When the La-Sc compound La3Sc in Imm2 is calculated with r2SCAN, the D(E) averaged from about 0.4 eV below to about 0.4 eV above E_F is 1.592 states/eV per atom.
When a two-dimensional structure of lead cadmium telluride PbCdTe2 in R3m (2-layer-thick film) is calculated with HSE06@PBE, the calculated bandgap is 1.18 eV.
We ran r2SCAN on Th3Ge2 in P4/mbm and found that its formation energy is -0.76 eV per atom.
We ran PBEsol on the (001) face of zirconium titanium oxide ZrTiO4 in P2/c (5.1 Å slab) and found that its EA is 3.32 eV.
When Li2AgSn2 in I41/amd is calculated with PBE+D3(BJ), the D(E) averaged from about 0.2 eV below to about 0.2 eV above E_F is 0.243 states/eV per atom.
When the hafnium titanium niobium nitride HfTi2Nb3N6 in Pmm2 is calculated with PET-OMAD-S (machine-learned potential), the volume is 10.3 Å³ per atom.
When B4PN3 in P-43m is calculated with LDA (remark: doubtful: it includes the strain energy of another functional's geometry), the mixing energy relative to BN and BP in the F-43m structure is 493.4 meV/atom.
We ran PBE+U on the (111) face of cuprite (Cu2O) (4.9 Å slab) and found that its EA is 4.39 eV. Experiment gives Cu2O (cuprite, Pn-3m) an electron affinity of 3.1 eV (300 K, approximate).
We ran PET-OMat-S (machine-learned potential) on Bi substituting for Si (8-fold site) in LaMg4Si3 in P4/mmm (1 in 12) and found that its ΔE_sub is 0.62 eV.
When the (100) face of Sn2SSe in Pmn21 (4.1 Å slab) is calculated with LDA, the ionization potential (IP) is 5.14 eV.
When the (010) surface of Si6C3SnGe2 in Cm (10.8 Å film) is calculated with PBE, the avg. NN distance r_NN is 2.033 Å, the slab thickness between the outermost nuclei is 10.13 Å and the shortest interatomic distance is 1.804 Å.
When the Sn_As defect in InBPAs in P3m1 (sublattice concentration 1/9) is calculated with revPBE+D3(BJ), the D(E) averaged from about 0.4 eV below to about 0.4 eV above E_F is 0.101 states/eV per atom.
When the neutral V_Hf defect (next to 4 N) in Hf4CN2 in Cmme (28 atoms per supercell, pure elements as reference) is calculated with PBEsol, the E_form is 2.85 eV.
When the (001) face of B27-TiB (6.7 Å slab) is calculated with PBE, the D(E) averaged from about 0.2 eV below to about 0.2 eV above E_F is 0.785 states/eV per atom.
We ran PBEsol on C substituting for N (site 1 of 2) in β-Si3N4 in P63/m (1 in 16) and found that its net spin magnetization integrated over the cell is 1 μ_B and its largest local magnetic moment (spin contribution) is 0.349 μ_B.
When the (001) surface of ReSTe in F-43m (5.0 Å film) is calculated with PBE (remark: doubtful: it includes the strain energy of another functional's geometry), the surface formation energy is 0.56 J/m².